DFT results

According to ωB97X-D3(BJ), the gas-phase protonolysis TS for SiH2ClN(CH3)2 + HCl → SiHCl2N(CH3)2 + H2 (singlet reaction channel) has a magnitude of the imaginary frequency of 692 cm-1, a Si-H distance (additional bond between the two reactants) of 1.82 Å, a Si-H Mayer bond order (additional bond between the two reactants) of 0.20 and a total Hirshfeld charge on the first reactant's atoms of 0.20 e.
At the ωB97X-D3(BJ) level, the transition state of the gas-phase abstraction AlH(CH3)2 + Br → AlH(CH2)(CH3) + HBr (doublet path) shows a magnitude of the imaginary frequency of 201 cm-1, a Al-Br distance (additional bond between the two reactants) of 2.85 Å, a Al-Br Mayer bond order (additional bond between the two reactants) of 0.26, a total Hirshfeld charge on the first reactant's atoms of -0.03 e and a net spin population on the first reactant's atoms of 0.92.